Simulation summary

- Na2GeO3 in Cmc21, +1.5% biaxial strain in the (001) plane: r²SCAN (remark: doubtful) hole effective mass (harmonic mean over directions) 3.388 m_0
- GeTiO4 in P312, +1% biaxial strain in the (0001) plane: GGA-PBEsol (remark: doubtful) hole effective mass (harmonic mean over directions) 2.451 m_0